Calculated properties

isolated slab with 8 metal-atom layers built from bulk P42/nmc Hf0.5Zr0.5O2 in the (112) orientation, indices defined for lattice constants 3.6, 3.6, 5.2 Å, hafnium and zirconium occupying alternate planes, double-sided adsorption with 3 H2O per side in a 37 Å² cell; r2SCAN+rVV10 (remark: not checked against measurements; it may have no barrier to the lower form; only metastable); mean metal–ligand bond length of surface OH species attached to 3 metal centres 2.31 angstrom; mean net Bader charge of OH bridging 3 cations at the surface -0.70 e; mean Bader charge on H2O at the surface with no bonds to cations 0.00 e